Calculated properties

Crystal	System	Method	Remark	Result
clean (100) surface of TiN	MoOCl4 adsorbed on a full inhibitor layer of bis(dimethylamino)dimethylsilane (bound by SiMe2(NMe2)2 → SiC4H12N* + C2H6N*; 1.1 per nm²), cell footprint 1.78 nm²	r2SCAN+rVV10	-	shortest distance from the molecule's Cl to the surface's Ti 2.43 Å; shortest distance from the molecule's O to an inhibitor's Si 1.81 Å; shortest distance from the molecule's O to the surface's Ti 1.90 Å; height of the precursor's Mo above the undisturbed layer's top heavy atom -0.8 Å; net Bader charge of the adsorbed molecule -2.31 e
amorphous TiO₂ surface bearing 4.1 OH groups per nm²	HfCl4 adsorbed on a full inhibitor layer of 3-hexyne (bound by hexyne + H* → C6H11*; 2.7 per nm²), less one molecule per cell,, cell footprint 1.46 nm²	r2SCAN+rVV10	one patch of a glass that a learned potential made	shortest distance from the molecule's Cl to the surface's Ti 2.66 Å; shortest distance from the molecule's Hf to the surface's O 2.13 Å; height of the precursor's Hf above the undisturbed layer's top heavy atom -2.6 Å; net Bader charge of the adsorbed molecule -0.09 e
clean (001) surface of C54-type TiSi₂	HfCl4 adsorbed on a full inhibitor layer of (dimethylamino)trimethylsilane (bound by SiMe3(NMe2) → SiC3H9* + C2H6N*; 1.3 per nm²), less one molecule per cell,, cell footprint 1.57 nm²	r2SCAN+rVV10	the slab has a lower form	shortest distance from the molecule's Cl to the surface's Ti 2.43 Å; shortest distance from the molecule's Hf to the surface's Si 2.61 Å; height of the precursor's Hf above the undisturbed layer's top heavy atom -1.1 Å; net Bader charge of the adsorbed molecule -0.87 e